Simulation summary

gaseous SbClBr2 (name: dibromochloroantimony) was studied in ωB97X-D3(BJ), where its zero-point energy equals 0.077 eV.
Within DFT-r2SCAN, a Ga atom (bonded to 5 O; 3.49 Å from the defect) at an O vacancy holding one H (charge -1; as H on metal; the missing O was bonded to 1 In and 2 Ga; nearest metals Ga at 1.4 Å, In at 1.9 Å, Ga at 2.1 Å, In at 3.4 Å and Ga at 3.5 Å) in a-In–Ga–Zn–O with cation ratio In:Ga:Zn = 1:4:1 (remark: such values missed their lab check; a learned potential made the glass; metals trap two of the electrons, and in HSE06 such forms are almost never as stable as charge +1) is found to have a C_Q(⁷¹Ga) of 10.8 MHz and an asymmetry parameter of the nuclear quadrupole interaction of 0.78.
the gas-phase reaction Si3H8 → SiH3SiSiH3 + H2 was studied in r²SCAN+rVV10//PBE0-D3(BJ) (remark: not checked against measurements), where its heat of reaction, ΔH, at 298 K equals 237.6 kJ mol⁻¹.
the C + Mg system (two neutral atoms in free space) (lowest-energy spin-unrestricted solution found) was studied in scalar-relativistic r²SCAN, where its spin-squared expectation value ⟨S²⟩ at 0.07 Å equals 0.00, its spin-squared expectation value ⟨S²⟩ at 0.1 Å equals 0.00, its spin-squared expectation value ⟨S²⟩ at 0.125 Å equals 0.00, its spin-squared expectation value ⟨S²⟩ at 0.15 Å equals 0.00, its spin-squared expectation value ⟨S²⟩ at 0.2 Å equals 0.00 and its spin-squared expectation value ⟨S²⟩ at 0.25 Å equals 2.01.
InP (space group F-43m) doped with Se to 1.2×10²¹ cm⁻³ (6.25% substitution of P) (periodic dopant array, charge state q = 0, cell fixed to the undoped r2SCAN+rVV10 lattice, no SOC) was studied in HSE06 on r²SCAN geometries (remark: not checked against measurements), where its dopant-induced VB edge shift (host-core reference) equals -0.100 eV, its spectral weight P_Km(k) of the valence band edge state equals 98 %, its Se contribution to the valence band maximum equals 3.3 %, its shift of the conduction band minimum on doping, referenced to the host atomic cores equals -0.160 eV, its spectral weight P_Km(k) of the conduction band edge state equals 98 % and its selenium character of the conduction band edge equals 2.8 %.
the V + Bi system (two neutral atoms in free space) (lowest state found, referenced to the free atoms) was studied in scalar-relativistic MP2 (remark: not checked against measurements; lacks spin-orbit coupling, which matters here), where its interaction energy ΔE_int at 1 Å equals 197.5 eV, its interaction energy ΔE_int at 1.1 Å equals 132.2 eV, its interaction energy ΔE_int at 1.2 Å equals 89.09 eV, its interaction energy ΔE_int at 1.3 Å equals 59.57 eV, its interaction energy ΔE_int at 1.5 Å equals 25.55 eV and its interaction energy ΔE_int at 1.6 Å equals 16.43 eV.
An interstitial copper atom in monoclinic HfO₂ (total magnetization (μB): 1 for q = +2, 0 for q = +1) was studied in DFT-r2SCAN (remark: such energies were too low in their lab check), where its vertical emission energy for radiative electron capture at charge state +2 equals 1.54 eV.
The etch step (*O)3Si(CH3) + HF(g) + HF(g) → (*O)2SiF(CH3) + *OH + HF(g) (HF breaking the Si-O back bond, with a second HF as the proton's relay) on a-SiO₂ with Si-CH₃ species at an areal density of 4.1 nm⁻² (Si center with bond distances of 1.61, 1.64 and 1.66 Å to O and 1.84 Å to C before reaction, 1.66 Å bond cleaved, 1.45 nm² simulation cell) was studied in r²SCAN+rVV10 (remark: one patch of a glass that a learned potential made; one site of one small amorphous model), where its ΔE_ZPE, adsorbed reactant to TS equals -0.04 eV, its ZPE correction to E_TS (referenced to the separated reactants) equals 0.10 eV and its zero-point energy correction to the co-adsorption energy of the two reactant molecules equals 0.14 eV.